Computed values

With HSE06, we obtain for a configurationally random alloy of HfSe0.333S2.667 (P2_1/m) a gaps to the conduction edge at other points (zone-boundary point k = (0.5, 0, 0)) of 2.13 eV and a gaps to the conduction edge at other points (zone-boundary point k = (0.5, 0, −0.5)) of 2.16 eV.

With HSE06, we obtain for a configurationally random alloy of ZnSn(Sb1−xAsx)2 (x = 0.375) (I-42d) a gaps to the conduction edge at other points (zone-boundary point k = (0.5, 0.5, 0)) of 0.90 eV.

With HSE06, we obtain for a configurationally random alloy of GexSn1−xSe (x = 0.375) (Pnma) a gaps to the conduction edge at other points (Γ) of 1.30 eV, a gaps to the conduction edge at other points (near k = (0, 0.43, 0.1)) of 1.38 eV, a gaps to the conduction edge at other points (near k = (0, 0.31, 0.23)) of 1.41 eV and a gaps to the conduction edge at other points (near k = (0, 0, 0.16)) of 1.42 eV.

With HSE06, we obtain for a configurationally random alloy of Cu3AsS3Se (I-42m) a gaps to the conduction edge at other points (zone-boundary point k = (0.5, 0.5, 0.5)) of 0.76 eV.

Calculations on a configurationally random alloy of As2S0.75Se2.25 (P2_1/c) with HSE06 yield a gaps to the conduction edge at other points (Γ) of 2.18 eV and a gaps to the conduction edge at other points (near k = (0.23, 0.31, −0.28)) of 2.19 eV.

Calculations on a random alloy of Cd0.25Zn0.75GeP2 (I-42d) with HSE06 yield a gaps to the conduction edge at other points (zone-boundary point k = (0.5, 0.5, 0)) of 1.98 eV.

Calculations on a configurationally random alloy of ZnSnxSi1−xAs2 (x = 0.125) (I-42d) with HSE06 yield a gaps to the conduction edge at other points (near k = (0.06, 0, 1)) of 1.79 eV and a gaps to the conduction edge at other points (zone-boundary point k = (0.5, 0.5, 0)) of 1.89 eV.

Calculations on a configurationally random alloy of TixZr1−xS2 (x = 0.256) (P-3m1) with HSE06 yield a gaps to the conduction edge at other points (near k = (0, 0.35, 0.33)) of 1.56 eV.

With HSE06, we obtain for a configurationally random alloy of BaxCa1−xMoO4 (x = 0.9) (I4_1/a) a gaps to the conduction edge at other points (near k = (0.38, 0.36, 1)) of 5.62 eV.

With HSE06, we obtain for a random alloy of Bi2S0.312Se2.688 (Pnma) a gaps to the conduction edge at other points (near k = (0, 0.14, 0)) of 1.65 eV, a gaps to the conduction edge at other points (near k = (0.31, 0.31, 0)) of 1.69 eV and a gaps to the conduction edge at other points (near k = (0, 0.26, 0)) of 1.77 eV.

Calculations on a configurationally random alloy of SrxBa1−xWO4 (x = 0.5) (I4_1/a) with HSE06 yield a gaps to the conduction edge at other points (zone-boundary point k = (0, 0, 1)) of 6.26 eV, a gaps to the conduction edge at other points (near k = (0.36, 0.54, 0)) of 6.38 eV and a gaps to the conduction edge at other points (near k = (0.3, 0.06, 1)) of 6.48 eV.

With HSE06, we obtain for a configurationally random alloy of Bi2.571Sb1.429GeTe7 (P-3m1) a gaps to the conduction edge at other points (L) of 0.99 eV, a gaps to the conduction edge at other points (near k = (0.34, 0, 0.32)) of 1.04 eV and a gaps to the conduction edge at other points (near k = (0, 0.15, 0.13)) of 1.08 eV.

Calculations on a configurationally random alloy of Te1−xOx (x = 0.027) (P3_121) with HSE06 yield a gaps to the conduction edge at other points (A) of 0.96 eV and a gaps to the conduction edge at other points (near k = (0.04, 0.22, 0.25)) of 1.09 eV.

Calculations on a configurationally random alloy of WxMo1−xS2 (x = 0.119) (P6_3/mmc) with HSE06 yield a gaps to the conduction edge at other points (near k = (0.17, 0.17, 0)) of 1.50 eV.

With HSE06, we obtain for a random alloy of Ba0.25Ca0.75MoO4 (I41/a) a gaps to the conduction edge at other points (near k = (0.38, 0.36, 1)) of 5.31 eV.

Calculations on a configurationally random alloy of Ge(Se1−xOx)2 (x = 0.031) (I-42d) with HSE06 yield a gaps to the conduction edge at other points (zone-boundary point k = (0.5, 0.5, 0)) of 2.77 eV.

Calculations on a random alloy of Y0.1Sc0.9VO4 (I41/a) with HSE06 yield a gaps to the conduction edge at other points (near k = (0.55, 0.38, 0)) of 4.07 eV and a gaps to the conduction edge at other points (near k = (0.01, 0.27, 1)) of 4.25 eV.

With HSE06, we obtain for a configurationally random alloy of AlxGa1−xP (x = 0.246) (F-43m) a gaps to the conduction edge at other points (near k = (0.85, 0, 0)) of 2.31 eV.

With HSE06, we obtain for a configurationally random alloy of GexSn1−xSe (x = 0.25) (Pnma) a gaps to the conduction edge at other points (Γ) of 1.28 eV, a gaps to the conduction edge at other points (near k = (0, 0.43, 0.1)) of 1.35 eV, a gaps to the conduction edge at other points (near k = (0, 0.31, 0.23)) of 1.38 eV and a gaps to the conduction edge at other points (near k = (0, 0, 0.16)) of 1.41 eV.

With HSE06, we obtain for a configurationally random alloy of SrxCa1−xWO4 (x = 0.35) (I4_1/a) a gaps to the conduction edge at other points (near k = (0.36, 0.54, 0)) of 6.04 eV.

With HSE06, we obtain for a configurationally random alloy of Bi2O2Te0.25Se0.75 (I4/mmm) a gaps to the conduction edge at other points (zone-boundary point k = (0.5, 0.5, 0)) of 1.14 eV.

With HSE06, we obtain for a configurationally random alloy of MoxW1−xSe2 (x = 0.943) (R3m) a gaps to the conduction edge at other points (near k = (0.33, 0.33, 0.25)) of 1.51 eV.

Calculations on a random alloy of RuSi0.891Ge0.109 (P213) with HSE06 yield a gaps to the conduction edge at other points (near k = (0.3, 0.22, 0)) of 0.72 eV and a gaps to the conduction edge at other points (near k = (0.33, 0.1, 0)) of 0.73 eV.

With HSE06, we obtain for a configurationally random alloy of CuAlxGa1−xTe2 (x = 0.625) (I-42d) a gaps to the conduction edge at other points (zone-boundary point k = (0.5, 0.5, 0)) of 1.90 eV and a gaps to the conduction edge at other points (near k = (0.06, 0, 1)) of 2.01 eV.

With HSE06, we obtain for a configurationally random alloy of CdxMg1−xSiAs2 (x = 0.25) (I-42d) a gaps to the conduction edge at other points (near k = (0.13, 0, 1)) of 2.07 eV.

Calculations on a configurationally random alloy of BaYLaPdO5 (P4/mbm) with HSE06 yield a gaps to the conduction edge at other points (R) of 4.09 eV, a gaps to the conduction edge at other points (near k = (0.18, 0.18, 0.42)) of 4.20 eV, a gaps to the conduction edge at other points (A) of 4.20 eV, a gaps to the conduction edge at other points (Γ) of 4.30 eV and a gaps to the conduction edge at other points (M) of 4.43 eV.

With HSE06, we obtain for a random alloy of LuNb0.5Ta0.5O4 (C2/c) a gaps to the conduction edge at other points (near k = (0.01, 0.2, 0.35)) of 5.37 eV, a gaps to the conduction edge at other points (zone-boundary point k = (0, 1, 0)) of 5.40 eV, a gaps to the conduction edge at other points (near k = (0.2, 1, −0.14)) of 5.46 eV and a gaps to the conduction edge at other points (near k = (0.59, 0, −0.61)) of 5.56 eV.

With HSE06, we obtain for a configurationally random alloy of GexSn1−xSe (x = 0.625) (Pnma) a gaps to the conduction edge at other points (Γ) of 1.35 eV, a gaps to the conduction edge at other points (near k = (0, 0.43, 0.1)) of 1.45 eV, a gaps to the conduction edge at other points (near k = (0, 0, 0.16)) of 1.46 eV, a gaps to the conduction edge at other points (near k = (0, 0.31, 0.23)) of 1.47 eV and a gaps to the conduction edge at other points (near k = (0, 0.22, 0)) of 1.69 eV.

Calculations on a random alloy of CuGaTe1.792Se0.208 (I-42d) with HSE06 yield a gaps to the conduction edge at other points (zone-boundary point k = (0.5, 0.5, 0)) of 1.56 eV.

Calculations on a configurationally random alloy of (BixIn1−x)2Se3 (x = 0.9445) (R-3m) with HSE06 yield a gaps to the conduction edge at other points (zone-boundary point k = (0, 0, 1.5)) of 1.15 eV.

Calculations on the random-alloy phase of CuBSe1.5S0.5 (I-42d) with HSE06 yield a gaps to the conduction edge at other points (near k = (0.23, 0, 1)) of 2.65 eV and a gaps to the conduction edge at other points (near k = (0.63, 0, 0)) of 2.78 eV.

Calculations on a random alloy of In0.489Al0.511Sb (F-43m) with HSE06 yield a gaps to the conduction edge at other points (L) of 1.47 eV and a gaps to the conduction edge at other points (near k = (0.39, 0.39, 0.39)) of 1.53 eV.